Calculated properties

## Mg2CdSnO4 (Imm2)
r²SCAN results
hole mass (harmonic mean over directions): 0.482 m_e